Relaxed structures from a DFT study of W on Ti's site at the coherent twin boundary through the cations on (111) in TiN (Fm-3m)

They can include metastable forms and reference structures, such as a clean host or a free molecule. Learned potentials proposed many of the starting structures, and made any amorphous part.

A guest at one site (N126Ti125W), relaxed in r2SCAN:
252
Lattice="8.9782 0 0 -4.4891 7.7754 0 0 0 34.3876" pbc="T T T"
Ti 1.496 0.864 1.145
Ti 4.49 0.864 1.146
Ti 7.481 0.864 1.146
Ti 0 3.456 1.146
Ti 2.993 3.456 1.146
Ti 5.985 3.456 1.147
Ti -1.496 6.047 1.146
Ti 1.496 6.048 1.14
Ti 4.489 6.047 1.146
N -0.001 1.728 2.362
N 2.994 1.728 2.362
N 5.985 1.727 2.362
N -1.496 4.32 2.362
N 1.496 4.322 2.364
N 4.488 4.32 2.362
N -2.993 6.91 2.362
N 0.002 6.91 2.364
N 2.991 6.91 2.364
Ti 0.004 0.002 3.578
Ti 2.989 0.002 3.578
Ti 5.985 0.003 3.586
Ti 1.496 2.588 3.578
Ti 4.491 2.593 3.577
Ti 7.48 2.593 3.577
Ti -0.003 5.182 3.586
Ti 2.995 5.182 3.586
Ti 5.985 5.182 3.577
N 1.496 0.864 4.815
N 4.492 0.863 4.814
N 7.479 0.863 4.814
N 0 3.458 4.814
N 2.993 3.458 4.814
N 5.985 3.456 4.82
N -1.494 6.046 4.814
N 1.496 6.048 4.827
N 4.487 6.046 4.814
Ti -0.015 1.737 6
Ti 3.008 1.737 6
Ti 5.985 1.726 6.04
Ti -1.495 4.321 6.04
Ti 1.496 4.326 6.033
Ti 4.488 4.321 6.04
Ti -2.993 6.894 6
Ti 0.006 6.908 6.033
Ti 2.987 6.908 6.033
N 0.016 0.009 7.232
N 2.977 0.009 7.232
N 5.985 0.004 7.23
N -1.493 2.59 7.228
N 1.496 2.574 7.232
N 4.486 2.59 7.228
N -2.993 5.187 7.228
N -0.003 5.182 7.23
N 2.996 5.182 7.23
W 1.496 0.864 8.525
Ti 4.475 0.874 8.525
Ti 7.496 0.874 8.525
Ti -0.002 3.438 8.525
Ti 2.995 3.438 8.525
Ti 5.985 3.456 8.525
Ti 1.496 6.048 8.526
Ti -1.512 6.055 8.525
Ti 4.505 6.055 8.525
N 0.016 0.009 9.819
N 2.977 0.009 9.819
N 5.985 0.004 9.821
N -1.493 2.59 9.822
N 1.496 2.574 9.819
N 4.486 2.59 9.822
N -2.993 5.187 9.822
N -0.003 5.182 9.821
N 2.996 5.182 9.821
Ti 5.985 1.726 11.011
Ti -1.495 4.321 11.011
Ti 1.496 4.326 11.018
Ti 4.488 4.321 11.011
Ti 0.006 6.908 11.018
Ti 2.987 6.908 11.018
Ti -0.015 1.737 11.051
Ti 3.008 1.737 11.051
Ti -2.993 6.894 11.051
N 1.496 0.864 12.236
N 4.492 0.863 12.237
N 7.479 0.863 12.237
N 0 3.458 12.237
N 2.993 3.458 12.237
N 5.985 3.456 12.231
N -1.494 6.046 12.237
N 1.496 6.048 12.224
N 4.487 6.046 12.237
Ti 0.004 0.002 13.473
Ti 2.989 0.002 13.473
Ti 5.985 0.003 13.465
Ti 1.496 2.588 13.473
Ti 4.49 2.593 13.474
Ti 7.48 2.593 13.474
Ti -0.003 5.182 13.465
Ti 2.995 5.182 13.465
Ti 5.985 5.182 13.474
N -0.001 1.728 14.689
N 2.994 1.728 14.689
N 5.985 1.727 14.688
N -1.496 4.32 14.688
N 1.496 4.322 14.687
N 4.488 4.32 14.688
N -2.993 6.91 14.689
N 0.002 6.91 14.687
N 2.991 6.91 14.687
Ti 1.496 0.864 15.905
Ti 4.49 0.864 15.904
Ti 7.481 0.864 15.904
Ti 0 3.456 15.904
Ti 2.993 3.456 15.904
Ti 5.985 3.456 15.904
Ti -1.496 6.047 15.904
Ti 1.496 6.048 15.911
Ti 4.489 6.047 15.904
N 0 0 17.127
N 2.993 0 17.127
N 5.985 0 17.127
N -1.497 2.592 17.127
N 1.496 2.592 17.127
N 4.49 2.592 17.127
N -2.993 5.183 17.127
N 0 5.183 17.127
N 2.993 5.183 17.127
Ti 5.985 1.727 18.35
Ti -1.495 4.32 18.35
Ti 1.496 4.32 18.35
Ti 4.488 4.32 18.35
Ti 0.001 6.911 18.35
Ti 2.992 6.911 18.35
Ti 0 1.728 18.351
Ti 2.993 1.728 18.351
Ti -2.993 6.911 18.351
N 1.496 0.864 19.568
N 4.489 0.864 19.567
N 7.482 0.864 19.567
N 0 3.455 19.567
N 2.993 3.455 19.567
N 5.985 3.456 19.567
N -1.497 6.048 19.567
N 1.496 6.048 19.568
N 4.489 6.048 19.567
Ti 0 0 20.782
Ti 2.993 0 20.782
Ti 5.985 0.001 20.782
Ti -1.497 2.592 20.782
Ti 1.496 2.592 20.782
Ti 4.489 2.592 20.782
Ti -2.993 5.183 20.782
Ti -0.001 5.183 20.782
Ti 2.993 5.183 20.782
N 0 1.728 22.017
N 2.993 1.728 22.017
N 5.985 1.728 22.018
N -1.496 4.32 22.018
N 1.496 4.32 22.018
N 4.489 4.32 22.018
N -2.993 6.911 22.017
N 0 6.911 22.018
N 2.993 6.911 22.018
Ti 1.496 0.864 23.236
Ti 4.489 0.864 23.238
Ti 7.482 0.864 23.238
Ti 0 3.456 23.238
Ti 2.993 3.456 23.238
Ti 5.985 3.456 23.236
Ti -1.497 6.048 23.238
Ti 1.496 6.048 23.237
Ti 4.489 6.048 23.238
N 0 0 24.426
N 2.993 0 24.426
N 5.985 0 24.426
N -1.496 2.592 24.426
N 1.496 2.592 24.426
N 4.489 2.592 24.426
N -2.993 5.184 24.426
N 0 5.184 24.426
N 2.993 5.184 24.426
Ti 0 1.728 25.719
Ti 2.993 1.728 25.719
Ti 5.985 1.728 25.719
Ti -1.497 4.32 25.719
Ti 1.496 4.32 25.719
Ti 4.489 4.32 25.719
Ti -2.993 6.912 25.719
Ti 0 6.911 25.719
Ti 2.993 6.911 25.719
N 0 0 27.012
N 2.993 0 27.012
N 5.985 0 27.013
N -1.496 2.592 27.013
N 1.496 2.592 27.012
N 4.489 2.592 27.013
N -2.993 5.184 27.013
N 0 5.184 27.013
N 2.993 5.184 27.013
Ti 1.496 0.864 28.202
Ti 4.489 0.864 28.201
Ti 7.482 0.864 28.201
Ti 0 3.456 28.201
Ti 2.993 3.456 28.201
Ti 5.985 3.456 28.202
Ti -1.497 6.048 28.201
Ti 1.496 6.048 28.201
Ti 4.489 6.048 28.201
N 0 1.728 29.421
N 2.993 1.728 29.421
N 5.985 1.728 29.42
N -1.496 4.32 29.42
N 1.496 4.32 29.42
N 4.489 4.32 29.42
N -2.993 6.911 29.421
N 0 6.911 29.42
N 2.993 6.911 29.42
Ti 0 0 30.656
Ti 2.993 0 30.656
Ti 5.985 0.001 30.657
Ti -1.497 2.592 30.656
Ti 1.496 2.592 30.656
Ti 4.489 2.592 30.656
Ti -2.993 5.183 30.656
Ti -0.001 5.183 30.657
Ti 2.993 5.183 30.657
N 1.496 0.864 31.871
N 4.489 0.864 31.871
N 7.482 0.864 31.871
N 0 3.455 31.871
N 2.993 3.455 31.871
N 5.985 3.456 31.871
N -1.497 6.048 31.871
N 1.496 6.048 31.871
N 4.489 6.048 31.871
Ti 0 1.728 33.087
Ti 2.993 1.728 33.087
Ti 5.985 1.727 33.089
Ti -1.495 4.32 33.089
Ti 1.496 4.32 33.089
Ti 4.488 4.32 33.089
Ti -2.993 6.911 33.087
Ti 0.001 6.911 33.089
Ti 2.992 6.911 33.089
N 0 0 34.311
N 2.993 0 34.311
N 5.985 0 34.312
N -1.497 2.592 34.312
N 1.496 2.592 34.311
N 4.49 2.592 34.312
N -2.993 5.183 34.312
N 0 5.183 34.312
N 2.993 5.183 34.312

A guest at one site (N126Ti125W), relaxed in r2SCAN:
252
Lattice="8.9782 0 0 -4.4891 7.7754 0 0 0 34.3876" pbc="T T T"
W 1.496 0.864 1.148
Ti 4.483 0.863 1.153
Ti 7.488 0.863 1.153
Ti 0.004 3.451 1.153
Ti 2.989 3.451 1.153
Ti 5.985 3.456 1.152
Ti 1.496 6.048 1.152
Ti -1.498 6.053 1.153
Ti 4.491 6.053 1.153
N -0.02 1.739 2.39
N 3.013 1.739 2.39
N 5.985 1.724 2.367
N -1.493 4.321 2.367
N 1.496 4.317 2.37
N 4.486 4.321 2.367
N -2.993 6.888 2.39
N -0.002 6.913 2.37
N 2.995 6.913 2.37
Ti 0.001 0.001 3.587
Ti 2.992 0.001 3.587
Ti 1.496 2.591 3.587
Ti 4.5 2.598 3.595
Ti 7.471 2.598 3.595
Ti 0.001 5.184 3.585
Ti 2.992 5.184 3.585
Ti 5.985 5.171 3.595
Ti 1.496 7.774 3.585
N 1.496 0.864 4.822
N 4.487 0.86 4.826
N 7.484 0.86 4.826
N 0.004 3.456 4.826
N 2.988 3.456 4.826
N 5.985 3.456 4.82
N 1.496 6.048 4.827
N -1.494 6.051 4.826
N 4.487 6.051 4.826
Ti 0.003 1.726 6.044
Ti 2.99 1.726 6.044
Ti 5.985 1.733 6.041
Ti -1.501 4.317 6.041
Ti 4.494 4.317 6.041
Ti -2.993 6.914 6.044
Ti 1.496 4.324 6.051
Ti 0.004 6.909 6.051
Ti 2.989 6.909 6.051
N 0 0 7.235
N 2.993 0 7.235
N 5.985 0.001 7.235
N -1.496 2.591 7.236
N 1.496 2.592 7.235
N 4.489 2.591 7.236
N -2.993 5.184 7.236
N -0.001 5.183 7.235
N 2.994 5.183 7.235
Ti 1.496 0.864 8.531
Ti 4.489 0.865 8.529
Ti 7.482 0.865 8.529
Ti -0.001 3.456 8.529
Ti 2.993 3.456 8.529
Ti 5.985 3.456 8.536
Ti -1.497 6.047 8.529
Ti 1.496 6.048 8.532
Ti 4.489 6.047 8.529
N 0 0 9.823
N 2.993 0 9.823
N 5.985 -0.001 9.823
N -1.496 2.592 9.822
N 1.496 2.592 9.823
N 4.489 2.592 9.822
N -2.993 5.184 9.822
N 0.001 5.184 9.823
N 2.992 5.184 9.823
Ti -0.001 1.728 11.009
Ti 2.994 1.728 11.009
Ti 5.985 1.728 11.01
Ti -1.496 4.32 11.01
Ti 1.496 4.319 11.01
Ti 4.489 4.32 11.01
Ti -2.993 6.91 11.009
Ti -0.001 6.912 11.01
Ti 2.993 6.912 11.01
N 1.496 0.864 12.23
N 4.489 0.864 12.231
N 7.482 0.864 12.231
N 0 3.456 12.231
N 2.993 3.456 12.231
N 5.985 3.456 12.231
N -1.496 6.048 12.231
N 1.496 6.048 12.23
N 4.489 6.048 12.231
Ti 0 0 13.469
Ti 2.993 0 13.469
Ti 5.985 0 13.469
Ti -1.496 2.592 13.469
Ti 1.496 2.592 13.469
Ti 4.489 2.592 13.469
Ti -2.993 5.184 13.469
Ti 0 5.184 13.469
Ti 2.993 5.184 13.469
N 0 1.728 14.682
N 2.993 1.728 14.682
N 5.985 1.728 14.682
N -1.497 4.32 14.682
N 1.496 4.319 14.682
N 4.489 4.32 14.682
N -2.993 6.912 14.682
N 0 6.912 14.682
N 2.993 6.912 14.682
Ti 1.496 0.864 15.897
Ti 4.489 0.864 15.897
Ti 7.482 0.864 15.897
Ti 0 3.456 15.897
Ti 2.993 3.456 15.897
Ti 5.985 3.456 15.897
Ti -1.496 6.047 15.897
Ti 1.496 6.048 15.897
Ti 4.489 6.047 15.897
N 0 0 17.123
N 2.993 0 17.123
N 5.985 0 17.123
N -1.496 2.592 17.123
N 1.496 2.592 17.123
N 4.489 2.592 17.123
N -2.993 5.184 17.123
N 0 5.184 17.123
N 2.993 5.184 17.123
Ti 0 1.728 18.347
Ti 2.993 1.728 18.347
Ti 5.985 1.728 18.347
Ti -1.496 4.32 18.347
Ti 1.496 4.32 18.347
Ti 4.489 4.32 18.347
Ti -2.993 6.912 18.347
Ti 0 6.911 18.347
Ti 2.993 6.911 18.347
N 1.496 0.864 19.563
N 4.489 0.864 19.563
N 7.482 0.864 19.563
N 0 3.456 19.563
N 2.993 3.456 19.563
N 5.985 3.456 19.563
N -1.496 6.047 19.563
N 1.496 6.048 19.563
N 4.489 6.047 19.563
Ti 0 0 20.776
Ti 2.992 0 20.776
Ti 5.985 0 20.776
Ti -1.497 2.592 20.776
Ti 1.496 2.591 20.776
Ti 4.489 2.592 20.776
Ti -2.993 5.183 20.776
Ti 0 5.184 20.776
Ti 2.992 5.184 20.776
N 0 1.728 22.014
N 2.993 1.728 22.014
N 5.985 1.728 22.014
N -1.497 4.32 22.014
N 1.496 4.32 22.015
N 4.489 4.32 22.014
N -2.993 6.912 22.014
N 0 6.911 22.015
N 2.993 6.911 22.015
Ti 1.496 0.864 23.235
Ti 4.489 0.864 23.234
Ti 7.482 0.864 23.234
Ti 0 3.456 23.234
Ti 2.993 3.456 23.234
Ti 5.985 3.456 23.236
Ti -1.497 6.047 23.234
Ti 1.496 6.048 23.236
Ti 4.489 6.047 23.234
N 0 0 24.422
N 2.993 0 24.422
N 5.985 0 24.422
N -1.496 2.592 24.422
N 1.496 2.592 24.422
N 4.489 2.592 24.422
N -2.993 5.184 24.422
N 0 5.184 24.422
N 2.992 5.184 24.422
Ti -0.001 1.728 25.716
Ti 2.993 1.728 25.716
Ti 5.985 1.727 25.716
Ti -1.496 4.32 25.716
Ti 1.496 4.318 25.716
Ti 4.489 4.32 25.716
Ti -2.993 6.911 25.716
Ti -0.001 6.912 25.716
Ti 2.994 6.912 25.716
N 0 0 27.01
N 2.993 0 27.01
N 5.985 0 27.01
N -1.497 2.592 27.01
N 1.496 2.592 27.01
N 4.489 2.592 27.01
N -2.993 5.183 27.01
N 0 5.184 27.01
N 2.993 5.184 27.01
Ti 1.496 0.864 28.195
Ti 4.489 0.866 28.201
Ti 7.482 0.866 28.201
Ti -0.001 3.455 28.201
Ti 2.994 3.455 28.201
Ti 5.985 3.456 28.2
Ti -1.498 6.047 28.201
Ti 1.496 6.048 28.19
Ti 4.491 6.047 28.201
N 0 1.728 29.419
N 2.993 1.728 29.419
N 5.985 1.726 29.418
N -1.495 4.321 29.418
N 1.496 4.321 29.418
N 4.488 4.321 29.418
N -2.993 6.912 29.419
N 0.001 6.911 29.418
N 2.991 6.911 29.418
Ti 0.005 0.003 30.656
Ti 2.987 0.003 30.656
Ti 5.985 0 30.655
Ti 1.496 2.586 30.656
Ti 4.495 2.595 30.653
Ti 7.476 2.595 30.653
Ti 0 5.184 30.655
Ti 2.993 5.184 30.655
Ti 5.985 5.177 30.653
N 1.496 0.864 31.877
N 4.488 0.866 31.87
N 7.483 0.866 31.87
N -0.001 3.454 31.87
N 2.994 3.454 31.87
N 5.985 3.456 31.873
N -1.499 6.047 31.87
N 1.496 6.048 31.877
N 4.491 6.047 31.87
Ti 0 1.728 33.088
Ti 2.993 1.728 33.088
Ti 5.985 1.73 33.09
Ti -1.498 4.319 33.09
Ti 1.496 4.325 33.085
Ti 4.491 4.319 33.09
Ti -2.993 6.911 33.088
Ti 0.005 6.909 33.085
Ti 2.988 6.909 33.085
N 5.985 0.003 34.318
N -1.494 2.59 34.316
N 1.496 2.614 34.296
N 4.486 2.59 34.316
N -2.993 5.187 34.316
N -0.003 5.182 34.318
N 2.996 5.182 34.318
N -1.477 7.764 34.296
N 4.47 7.764 34.296
